Simulation summary

r2SCAN+rVV10 run on Sc2CrH6 (Fm-3m), (111) surface, 15.0 Å film finished: ionization energy = 3.20 eV
PBEsol run on Ca3Ga2O6 (I4/mmm), (101) facet, 11.1 Å thick film finished: ionization energy = 5.21 eV
LDA run on ZrTeS4, Nb_Te in a sheet, 1/6 substitution finished: ionization energy = 5.44 eV
r2SCAN+D4 run on In4HgSe3 (Pmn21), (010) surface, 8.0 Å film finished: ionization energy = 4.22 eV
r2SCAN+D3(BJ)-ATM run on In5P4Sb (Cm), (010) facet, 4.2 Å thick film finished: ionization energy = 5.43 eV
PBEsol run on RaFAt (P4/nmm), (101) facet, 8.3 Å thick film finished: ionization energy = 4.04 eV
r2SCAN run on GaAl2Sb3 (Cc), (010) facet, 6.5 Å thick film finished: ionization energy = 5.08 eV
PBEsol run on Rb2PoCl6 (I4/m), (101) facet, 6.0 Å thick film finished: ionization energy = 6.78 eV
r2SCAN+D3(BJ)-ATM run on BiSb3Se4Te2 (Cm), sheet, 3 layers (remark: doubtful) finished: ionization energy = 5.46 eV
r2SCAN run on Cd2Zn3S2Se3 (Imm2), (100) facet, 6.0 Å thick film finished: ionization energy = 5.80 eV
r2SCAN run on La2Pd2O5 (P4_2/m), (110) facet, 9.4 Å thick film finished: ionization energy = 3.40 eV
TASK run on ZrS2Br2, Cl_Br in a sheet, 6.25% Cl-doped (remark: doubtful: the result may have an error that comes from the set-up or the analysis) finished: ionization energy = 6.50 eV
PBEsol+D3(BJ) run on In2SeS (Pmn2_1), (110) facet, 11.4 Å thick film finished: ionization energy = 5.58 eV
HSE06 run on Ca4ZnO5 (I4), (110) facet, 10.4 Å thick film finished: ionization energy = 4.35 eV
r2SCAN run on InGa4N2As3 (R3m), (11-20) surface, 5.6 Å film (remark: doubtful: the cell's symmetry or starting geometry may have kept it from a lower structure) finished: ionization energy = 5.15 eV
PBEsol run on InGaNAs (R3m), (11-20) surface, 9.3 Å film finished: ionization energy = 4.64 eV